| compound | space group | case | functional | remark | result |
|---|---|---|---|---|---|
| monoclinic FeCoSb4 | P2/m | - | r²SCAN + spin-orbit coupling | - | magneto-crystalline anisotropy energy density K_MCA 0.15 MJ/m³; magnetic anisotropy ΔE 0.057 meV per magnetic atom |
| tetragonal FeCoIr2 | P4/mmm | Mössbauer hyperfine parameters of 193Ir | r2SCAN | - | nuclear quadrupole splitting of Ir 1.68 mm/s; Vzz(Ir) 10.7 ×10²¹ V/m²; EFG asymmetry parameter η at the Ir site 0.30 |
| rhombohedral Na4UPu3S8 | R-3m | - | r2SCAN | - | mean Bader charge on sodium atoms 0.87 e; mean Bader charge on uranium atoms 1.99 e; mean Bader charge on plutonium atoms 1.78 e; mean Bader charge on sulfur atoms -1.35 e |
| rhombohedral Ti3W(PO4)6 | R3 | for T = 300 K | r2SCAN | - | phononic part of the thermal conductivity 1.6 W/m-K; lattice thermal conductivity without isotope scattering 1.6 W/m-K; lattice thermal conductivity at a grain size of 100 nm 1.5 W/m-K; lattice thermal diffusivity (D_lat) 0.80 mm²/s; heat-capacity-weighted relative anharmonic linewidth (% of phonon frequency) 3.0 |
| tetragonal Co2PtSi2 | P4/mbm | - | r2SCAN | - | Vzz(Pt) -13.0 ×10²¹ V/m²; EFG asymmetry parameter η at the Pt site 0.00 |
| tetragonal ordered Hf0.5Ti0.5Au2 | P4/mmm | - | r²SCAN + spin-orbit coupling | - | orbital moment μL of Hf for spins parallel to the c axis 0.002 μB; orbital moment μL of Ti for spins parallel to the c axis 0.062 μB; Ti orbital moment for magnetization along the a axis 0.010 μB |
| film of Nb3Si(100) on In2O3(100) | - | - | r²SCAN+rVV10 | - | interface dipole potential -1.18 eV |
| rhombohedral LAO | R-3c | complex formed by substitutional strontium on the lanthanum site and a missing oxygen atom | PBE0 | a level of Sr_La–v_O may be missing | binding energy Eb for Sr(La)^{0} + V(O)^{2+} -> (Sr(La)-V(O))^{2+} (positive if bound) 0.18 eV |
| monoclinic Fe3Ni4Ir | C2/m | - | r²SCAN + spin-orbit coupling | - | mL(Ir) with the spin axis along [1 0 −0.27] 0.103 μB; mL(Ir) with the spin axis along [0.55 0 1] 0.101 μB |
| tetragonal Ti2MnCoPt2Al2 | P-4m2 | - | r²SCAN + spin-orbit coupling | - | orbital moment μL of Co for spins parallel to the c axis 0.032 μB; Co orbital moment for magnetization along the a axis 0.033 μB |
| Ba2Y2O5 | C2/m | Mn on Y's site, in the growth that favours it most | r²SCAN with HSE06 band edges | further charges may be stable | formation energy with the Fermi level at midgap 1.89 eV |
| hexagonal TlScS2 | P63/mmc | - | HSE06 + spin-orbit coupling | - | Seebeck coefficient α at 600 K without doping 575 μV/K |
| triclinic Rb2HgBe2Br6 | P-1 | - | r²SCAN+rVV10 | - | Vzz(Hg) -7.12 ×10²¹ V/m²; EFG asymmetry parameter η at the Hg site 0.61 |
| ZnO | P63mc | V on Zn's site, site 2b at 1/3 2/3 0.83 | r²SCAN with HSE06 band edges | further charges may be stable | ε(3+/2+) − Ev 1.13 eV; Ec − ε(3+/2+) 1.31 eV; Ec − ε(2+/+) 0.74 eV |
| orthorhombic Fe2Pd3Pt | Cmmm | - | r2SCAN | - | Vzz(Pt) -3.67 ×10²¹ V/m²; EFG asymmetry parameter η at the Pt site 0.26 |
| triclinic TiTa2O6 | P-1 | - | r2SCAN | - | theoretical Eg 0.00 eV |
| triclinic RbHgPd2F8 | P-1 | - | r2SCAN | - | Vzz(Hg) 18.7 ×10²¹ V/m²; EFG asymmetry parameter η at the Hg site 0.71 |
| 3R-MoS2 | R3m | interstitial H | HSE06 | - | ε(+/0) − Ev 0.92 eV; Ec − ε(+/0) 0.36 eV; ε(0/-) − Ev 1.14 eV; Ec − ε(0/-) 0.15 eV |
| V4Ru3Pt2 | C2/m | - | r²SCAN + spin-orbit coupling | - | mL(Pt) with the spin axis along [0.82 0 1] -0.004 μB; μ_orb of Pt (spins ∥ b) -0.010 μB |
| orthorhombic Y3TcO7 | C2221 | - | r2SCAN | - | molecular-field ordering temperature 94 K; Curie-Weiss temperature θCW -78 K; total magnon bandwidth W_mag 28 meV; maximum magnon propagation speed 14 km s⁻¹ |
| tetragonal LaIr4Sn6 | I-42m | - | r2SCAN | - | Vzz(Ir) -7.00 ×10²¹ V/m²; EFG asymmetry parameter η at the Ir site 0.56 |
| CaYPdAu | Amm2 | - | r2SCAN | - | unsigned quadrupole coupling constant (QCC) of Au 166 MHz; highest-frequency Au NQR line 83.8 MHz |
| cubic Ba4O3 | P-43m | substitutional nitrogen on the oxygen site | HSE06 | - | ε(0/-) − Ev 0.02 eV; Ec − ε(0/-) 0.43 eV |
| monoclinic hafnia | P21/c | substitutional silicon on the hafnium site, at the defect's most favorable μ limit | r²SCAN with HSE06 band edges | further charges may be stable | formation energy with the Fermi level at midgap 2.82 eV |
| tetragonal Ag2AuSnS4 | I-42m | Mössbauer hyperfine parameters of 197Au | r2SCAN | - | nuclear quadrupole splitting of Au 0.74 mm/s; Vzz(Au) 6.99 ×10²¹ V/m²; EFG asymmetry parameter η at the Au site 0.00 |
| InAs/In0.3125Ga0.6875As0.3125Sb0.6875 heterostructure, strained to InAs (001) | - | - | HSE06 + spin-orbit coupling | - | conduction band offset (In0.3125Ga0.6875As0.3125Sb0.6875 relative to InAs) 0.526 eV; theoretical band gap of In0.3125Ga0.6875As0.3125Sb0.6875 0.342 eV |
| a-Ge5Te81Se14 | - | - | r2SCAN | - | low-frequency dielectric constant 27.714 |
| monoclinic Ba2PtAuZn | P21/m | - | r2SCAN | - | Vzz(Pt) 26.6 ×10²¹ V/m²; EFG asymmetry parameter η at the Pt site 0.37; Vzz(Au) 17.9 ×10²¹ V/m²; EFG asymmetry parameter η at the Au site 0.07; unsigned quadrupole coupling constant (QCC) of Au 237 MHz; highest-frequency Au NQR line 119 MHz |
| Ca2YBiO6 | R3 | holes | HSE06 + spin-orbit coupling | The holes are so heavy that they may hop rather than move in bands, which the calculation assumes | Seebeck coefficient α for a doping density of 1e+18/cm³ at room temperature 824 μV/K; Seebeck coefficient α for a doping density of 1e+19/cm³ at room temperature 625 μV/K; Seebeck coefficient α for a doping density of 1e+20/cm³ at room temperature 427 μV/K; Seebeck coefficient α for a doping density of 1e+21/cm³ at room temperature 229 μV/K |
| CsLaZnTe3 | Cmcm | - | HSE06 + spin-orbit coupling | - | Seebeck coefficient α at 900 K without doping -307 μV/K |
| tetragonal ScAuIn2 | P4/mmm | Mössbauer hyperfine parameters of 197Au | r2SCAN | - | nuclear quadrupole splitting of Au 0.62 mm/s; Vzz(Au) 5.88 ×10²¹ V/m²; EFG asymmetry parameter η at the Au site 0.00 |
| monoclinic CsPbVBr6 | C2 | - | r²SCAN + spin-orbit coupling | - | magneto-crystalline anisotropy energy density K_MCA 0.0052 MJ/m³; magnetic anisotropy ΔE 0.011 meV per magnetic atom |